Calculated properties

We ran r2SCAN on Al₂IrO₅ (P2₁/c, #14) (remark: the magnetic order is undecided) and found that its magnetic moment is 0.03 μB/atom. When brezinaite (Cr3S4) (C2/m) is calculated with r2SCAN, the bulk modulus is 75 GPa.